Calculated properties

ωB97M-V//ωB97X-D3(BJ) gives the gas-phase dissociative ionization e⁻ + GaMe3(NCMe) → GaMe3 + MeCN⁺ + 2 e⁻ (NCMe: acetonitrile) (remark: not checked against measurements) a thermochemical threshold energy at 0 K of 12.29 eV. CCSD(T)//ωB97X-D3(BJ) predicts that the gas-phase electron-impact dissociative ionization e + ZrCl2(NH2) → ZrCl(NH2)⁺ + Cl + 2e (remark: not checked against measurements) has a thermochemical threshold energy at 0 K of 12.03 eV. ωB97M-V//ωB97X-D3(BJ) predicts that the gas-phase ion-pair formation e⁻ + Ge(allyl)Me3 → GeMe3⁺ + allyl⁻ + e⁻ (remark: not checked against measurements) has a thermochemical threshold energy at 0 K of 8.53 eV. CCSD(T)//ωB97X-D3(BJ) gives the gas-phase dissociative ionization e⁻ + Zr(NMe2)(OH)2 → Zr(OH)2 + NMe2⁺ + 2 e⁻ (remark: not checked against measurements; a ground state's spin is unsure; the ion is taken intact, though it has a lower isomer) a thermochemical threshold energy at 0 K of 13.12 eV. r²SCAN-D4//ωB97X-D3(BJ) gives the gas-phase dissociative electron attachment e⁻ + SiEt(OMe)2 → SiEt(OMe)⁻ + OCH3 (remark: not checked against measurements) a thermochemical threshold energy at 0 K of 3.03 eV. CCSD(T)//ωB97X-D3(BJ) predicts that the gas-phase dissociative electron attachment e⁻ + Ru(O2CH)2 → Ru(O2CH)⁻ + O2CH (remark: not checked against measurements) has a thermochemical threshold energy at 0 K of 3.53 eV. B2GP-PLYP-D3(BJ)//ωB97X-D3(BJ) gives the ionizing electron–LaCl3(C2H4) collision producing LaCl3 + C2H4⁺ + 2e in the gas phase (remark: not checked against measurements) a thermochemical threshold energy at 0 K of 11.03 eV. r²SCAN-D4//ωB97X-D3(BJ) gives the gas-phase ion-pair formation e⁻ + GaMe(OtBu) → GaMe⁺ + OtBu⁻ + e⁻ (remark: not checked against measurements) a thermochemical threshold energy at 0 K of 8.48 eV. CCSD(T)//ωB97X-D3(BJ) gives the gas-phase dissociative ionization e⁻ + RhMe2 → RhMe + CH3⁺ + 2 e⁻ (remark: not checked against measurements; a ground state's spin is unsure) a thermochemical threshold energy at 0 K of 12.23 eV. r²SCAN-D4//ωB97X-D3(BJ) gives the gas-phase ion-pair formation e⁻ + AuMe(PF3) → AuMe⁺ + PF3⁻ + e⁻ (remark: not checked against measurements) a thermochemical threshold energy at 0 K of 11.24 eV. CCSD(T)//ωB97X-D3(BJ) gives S⁻ formation from gaseous PtS2 by electron-induced ion-pair dissociation, leaving PtS⁺ (remark: not checked against measurements) a thermochemical threshold energy at 0 K of 10.76 eV. ωB97M-V//ωB97X-D3(BJ) gives the gas-phase dissociative electron attachment e⁻ + Si(OtBu) → Si⁻ + OtBu (remark: not checked against measurements) a thermochemical threshold energy at 0 K of 3.34 eV. PBE0-D3(BJ)//ωB97X-D3(BJ) predicts that the gas-phase dissociative electron attachment e⁻ + CF2=CFCH=CH2 → CH2CHCFCF + F⁻ (parent molecule: 1,1,2-trifluoro-1,3-butadiene) (remark: not checked against measurements) has a thermochemical threshold energy at 0 K of 2.19 eV. CCSD(T)//ωB97X-D3(BJ) predicts that the gas-phase dissociative electron attachment e⁻ + Zr(NMe2)(OH) → Zr(NMe2)⁻ + OH (remark: not checked against measurements; a ground state's spin is unsure) has a thermochemical threshold energy at 0 K of 4.99 eV. PBE0-D3(BJ)//ωB97X-D3(BJ) gives the gas-phase dissociative electron attachment e⁻ + Cu(OH)(dmap) → Cu(dmap)⁻ + OH (dmap: 1-dimethylamino-2-propoxo) (remark: not checked against measurements) a thermochemical threshold energy at 0 K of 2.86 eV. CCSD(T)//ωB97X-D3(BJ) gives the gas-phase dissociative electron attachment e⁻ + borazine → H5B3N3 (SMILES [B]1NBNBN1) + H⁻ (remark: not checked against measurements) a thermochemical threshold energy at 0 K of 3.88 eV.